First-principles data

We ran r2SCAN+rVV10 on orthorhombic PbCl₂(001) grown on rhombohedral Al₂O₃(011̄2) and found that its work of separation W_sep is 0.608 J m⁻², its d_min (film–substrate) is 2.38 angstrom and its interface dipole (ID) is -0.308 eV.
We ran r2SCAN+rVV10 on cubic Rb₂O(111) grown on triclinic In₄Sn₃O₁₂(001) and found that its work of separation W_sep is 1.11 J m⁻², its d_min (film–substrate) is 2.04 angstrom and its interface dipole (ID) is -3.70 eV.
We ran r2SCAN+rVV10 with HSE06 band edges on an InOBr/MoTe₂ van der Waals heterostructure and found that its conduction-band offset (top layer minus the bottom layer) is -0.559 eV.
We ran r2SCAN+rVV10 on Pnma LaCrO3(110) on P63/mmc WSe2(0001) and found that its d_min (film–substrate) is 3.17 angstrom and its interface dipole (ID) is -0.215 eV.
When orthorhombic Pt₃Ge₂(001) grown on enargite Cu₃AsS₄(010) is calculated with r2SCAN+rVV10 (remark: this method failed a lab check: work of separation), the work of separation W_sep is 0.924 J m⁻².
When cubic CoSi₂(110) grown on orthorhombic GeSe(001) is calculated with r2SCAN+rVV10 (remark: this method failed a lab check: work of separation), the work of separation W_sep is 0.969 J m⁻².
We ran r2SCAN+rVV10 with HSE06 band edges on orthorhombic Ag₃PSe₄(010) deposited on cubic GaAs(111)A, lattice match 2 and found that its valence-band offset (film minus the substrate) is -0.792 eV and its conduction-band offset (film minus the substrate) is -0.770 eV.
When cubic TiN(100) grown on pyrite-type RuSe₂(100) is calculated with r2SCAN+rVV10 (remark: this method failed a lab check: work of separation), the work of separation W_sep is 1.21 J m⁻².
When rhombohedral ScCl₃(0001) grown on hexagonal MoTe₂(0001) is calculated with r2SCAN+rVV10, the work of separation W_sep is 0.262 J m⁻², the d_min (film–substrate) is 3.91 angstrom and the interface dipole (ID) is -0.0549 eV.
We ran HSE06 + SOC on the InAs₀.₇₅Sb₀.₂₅–InAs₀.₃₇₅Sb₀.₆₂₅ heterointerface grown on InAs₀.₅₆₂₅Sb₀.₄₃₇₅(001) (remark: a layer has next to no gap) and found that its conduction-band offset (second layer minus the first layer) is 0.246 eV, its valence-band offset (first layer minus the second layer) is -0.212 eV, its theoretical band gap Eg of the first layer is -0.0567 eV and its theoretical band gap Eg of the second layer is -0.0229 eV.
We ran r2SCAN+rVV10 on tetragonal MoO₂(100) grown on cubic SrO(100) (remark: this method failed a lab check: work of separation) and found that its work of separation W_sep is 0.537 J m⁻².
When the TiSi₂(001) (Cmcm)/trigonal SrZn₂As₂(101̄1) contact is calculated with r2SCAN+rVV10 with HSE06 band edges (remark: this method failed a lab check: a barrier's change between two metals on one substrate), the n-type Schottky barrier height is 0.948 eV and the p-type Schottky barrier height is 0.139 eV.